Simulation summary

Within BEEF-vdW, a nickel dopant on a zinc site in Sr<sub>3</sub>Pt<sub>7</sub>Zn<sub>2</sub> (C2/m) (1 in 6) (remark: doubtful: it includes the strain energy of another functional's geometry) is found to have a ΔE<sub>sub</sub> of 0.84 eV.
A niobium dopant on an indium site in hexagonal yttrium indium oxide (P6<sub>3</sub>cm) (1 in 6) was studied in r2SCAN+D3(BJ)-ATM (remark: doubtful: it includes the strain energy of another functional's geometry), where its ΔE<sub>sub</sub> equals -1.66 eV.
A bismuth dopant on a zirconium site in Al<sub>4</sub>Zr<sub>2</sub>C<sub>5</sub> (R-3m) (1 in 6) was studied in MS-PBEl (remark: doubtful: it includes the strain energy of another functional's geometry), where its ΔE<sub>sub</sub> equals 6.99 eV.
An aluminum dopant on a nickel site in Ru<sub>2</sub>NiB<sub>2</sub> (P4/mbm) (1 in 8) was studied in r2SCAN+rVV10, where its ΔE<sub>sub</sub> equals -0.32 eV.
Within DFT-r2SCAN, a tin dopant on a silicon site in orthorhombic barium metasilicate (1 in 8) is found to have a ΔE<sub>sub</sub> of 5.28 eV.
Zn substituting for Co in ScNbCo4 (F-43m) (1 in 16) was studied in r2SCAN+rVV10, where its ΔE<sub>sub</sub> equals -0.08 eV.
Within DFT-r2SCAN, a silver dopant on a palladium site (5-fold site) in Ba<sub>2</sub>PtPd<sub>3</sub>Ga<sub>4</sub> (C222) (1 in 9) (remark: doubtful: it includes the strain energy of another functional's geometry) is found to have a ΔE<sub>sub</sub> of 0.98 eV.
Within DFT-PBEsol, a magnesium dopant on a calcium site in SrCa<sub>2</sub>Pt<sub>9</sub> (C2/m) (1 in 6) is found to have a ΔE<sub>sub</sub> of 1.20 eV.
A lead dopant on a gallium site in GaSBr (Pmn2<sub>1</sub>) (1 in 8) was studied in DFT-r2SCAN (remark: doubtful: it includes the strain energy of another functional's geometry), where its ΔE<sub>sub</sub> equals 1.80 eV.
A phosphorus dopant on a sulfur site (3-fold site) in LaCr<sub>6</sub>S<sub>8</sub> (R-3) (1 in 16) was studied in rVV10 (remark: doubtful: it includes the strain energy of another functional's geometry), where its ΔE<sub>sub</sub> equals 1.72 eV.
Within DFT (LDA), a phosphorus dopant on an arsenic site (next to 3 As, 2 Mo and 1 V) in VMoAs<sub>4</sub> (Cm) (1 in 24) (remark: doubtful: it includes the strain energy of another functional's geometry) is found to have a ΔE<sub>sub</sub> of -0.39 eV.
A tellurium dopant on an antimony site (site 1 of 7) in ordered In<sub>0.875</sub>Ga<sub>0.125</sub>As<sub>0.125</sub>Sb<sub>0.875</sub> (Cm) (1 in 21) was studied in DFT (LDA) (remark: doubtful: it includes the strain energy of another functional's geometry), where its ΔE<sub>sub</sub> equals -0.08 eV.
Within DFT-PBEsol, a bismuth dopant on a tellurium site (6-fold site) in potassium tritelluride (K<sub>2</sub>Te<sub>3</sub>) (Pnma) (1 in 24) (remark: doubtful: it relaxed to a cell whose proportions differ from the given one's by over 8%) is found to have a ΔE<sub>sub</sub> of 0.32 eV.
Within DFT-r2SCAN, an yttrium dopant on a titanium site in C15 TiCr<sub>2</sub> (1 in 8) is found to have a ΔE<sub>sub</sub> of 2.49 eV.
Ca substituting for Y (next to 6 Ag and 4 Au) in Y2AuAg3 (P4mm) (1 in 8) was studied in DFT-HSE06, where its ΔE<sub>sub</sub> equals 0.66 eV.
Within DFT-PBEsol, an antimony dopant on a tin site (6-fold site) in CaSn<sub>2</sub>O<sub>4</sub> (Imma) (1 in 8) is found to have a ΔE<sub>sub</sub> of 1.72 eV.